Simulation summary

compound; system; functional; remark; impurity segregation energy with respect to the substitutional position in bulk Cu (negative = attractive) [eV]
sulfur at the Σ3 (112)[11̄0] symmetric tilt grain boundary in fcc copper; one solute per 0.63 nm² of GB, occupying the most loosely packed Cu site; DFT (r2SCAN); this method missed its lab check; -0.24